DFT results

## YAg2P2 [I4/mmm], on the lattice of YNi2P2
DFT (PBEsol) results
avg. NN distance rNN: 2.301 Å
mean bond length between the Ag site and its 4 nearest neighbours: 2.336 Å

## Fe1 Ni1 Pt1 [P3m1], +2% (0001) biaxial strain
DFT (PBEsol) results
average DOS within approximately ±0.2 eV of the Fermi level: 0.913 states/eV per atom
Fermi velocity averaged over the Fermi surface: 3.816 10⁵ m/s
spin polarisation near the Fermi level: -59.38 %
maximum spin magnetic moment on a single atom: 2.847 μ_B
strain energy Es: 12.94 meV/atom
mean in-plane stress (negative in compression): 8.313 GPa

## O6 Ru1 Sr2 Zr1 [I4/m], under biaxial strain of -2.4% in the (100) plane, other dimensions fixed
DFT (PBEsol) results
average DOS within approximately ±0.2 eV of the Fermi level: 0.260 states/eV per atom
spin polarisation near the Fermi level: -92.05 %
maximum spin magnetic moment on a single atom: 1.395 μ_B

## O6 Sb2 Sn1 [R3]
DFT (PBEsol) results
ΔHf: -1.28 eV atom⁻¹